Simulation summary

* HoBi2O4Cl in P4/mmm: r2SCAN meta-GGA rms displacement at 298 K (Cl, c) 0.136 Å, rms displacement at 298 K (Cl, perpendicular to c) 0.127 Å
* Cu3Al in Pmmn, at 600 K: r2SCAN meta-GGA cubic forces at classical thermal displacements percent of harmonic 27, four phonon percent of heat carrying phonons scattering 16, tunnelling percent of conductivity 9